Calculated properties

crystal & symmetry & case & method & remark & result \\
\hline
tetragonal zirconium titanate (ZrTiO$_{4}$) & I4$_{1}$md & (110) surface, 9.4 Å film & r²SCAN+rVV10 & - & surface energy 1.25 J/m² \\
V2NAs & P63/mmc & Sn substituting for V, 1 in 16 & DFT (r2SCAN) & - & density of states within about 0.4 eV of the Fermi level 0.768 states/eV per atom \\
ZrAu2Al2 & - & (100) film, about 8 Å thick, with In for the outermost Al & hybrid DFT (HSE06) & doubtful: the cells may differ in a second way, such as a distortion that only some of them made, so their differences needn't come from the stated change & density of states within about 0.2 eV of the Fermi level 0.422 states/eV per atom \\
cubic AuNZr$_{3}$ & Pm$\bar{3}$m & - & MS-PBEl & - & density of states within about 0.4 eV of the Fermi level 0.643 states/eV per atom \\
trigonal CoCu$_{2}$Ni & P3m1 & (11$\bar{2}$0) surface, 7.4 Å film & N12 & doubtful: it includes the strain energy of another functional's geometry & surface energy 2.13 J/m² \\
monoclinic Hg$_{2}$Se$_{5}$Zn$_{3}$ & Cm & Se$_{\mathrm{i}}^{0}$, 30-atom cell & B3LYP+SOC & - & computed widest gap near the Fermi level 1.085 eV; computed gap between filled and empty levels 1.085 eV \\
tetragonal Al$_{4}$Ge$_{2}$La$_{2}$Rh & I4/mmm & - & DFT (PBEsol) & - & volume 20.4 Å³ per atom \\
tetragonal Ag$_{2}$NiZn$_{5}$ & I4/mmm & (100) surface, 8.0 Å film & MACE-MPA-0 (machine-learned potential) & - & surface energy 0.94 J/m² \\